First-principles data

r2SCAN gives NbCr2W2 in Cm an average distance between Cr and its 8 nearest neighbours of 2.651 Å and an average distance between Nb and its 8 nearest neighbours of 2.681 Å.